ωB97X-D3(BJ) run on insertion reaction AlCl3 + GeH2 → Al(GeH2Cl)Cl2 in the gas phase (remark: the bond is only partly broken in the product) finished: Al-Cl distance (broken bond, in the product) = 2.29 Å, Al-Cl Mayer bond order (broken bond, in the product) = 0.69, Al-Ge distance (new bond in the product) = 2.41 Å, Al-Ge Mayer bond order (new bond in the product) = 0.78, Ge-Cl distance (new bond in the product) = 2.40 Å, Ge-Cl Mayer bond order (new bond in the product) = 0.56
ωB97X-D3(BJ) run on product complex (PC) for the ligand exchange WH2Cl4(g) + AlH3(g) → WH3Cl3(g) + AlH2Cl(g), singlet finished: Al-Cl distance (bond that the reaction forms) = 2.09 Å, Al-Cl Mayer bond order (bond that the reaction forms) = 1.18
ωB97X-D3(BJ) run on intermediate of the gas-phase ligand transfer ZrCl4 + Al(N(CH3)2)3 → Zr(N(CH3)2)Cl3 + Al(N(CH3)2)2Cl, singlet, with both the old and the new bonds finished: Al-Cl distance (bond that the reaction forms) = 2.25 Å, Al-Cl Mayer bond order (bond that the reaction forms) = 0.81
ωB97X-D3(BJ) run on the reactant complex of the gas-phase ligand exchange ZrH3Cl + AlH3 → ZrH4 + AlH2Cl, singlet finished: Al-Cl distance (bond that the reaction forms) = 4.40 Å, Al-Cl Mayer bond order (bond that the reaction forms) = 0.00
ωB97X-D3(BJ) run on transition state of the gas-phase ligand metathesis of MoH(O)2Cl with AlH3 yielding MoH2(O)2 and AlH2Cl, singlet path, step 1 of 2 finished: Al-Cl distance (bond that the reaction forms) = 3.80 Å, Al-Cl Mayer bond order (bond that the reaction forms) = 0.00